Ca1 Sb1 Sn1 (space group Cmcm) by r²SCAN+rVV10 → mean Bader charge (Ca) 1.35 e, mean Bader charge (Sn) -0.39 e, mean Bader charge (Sb) -0.95 e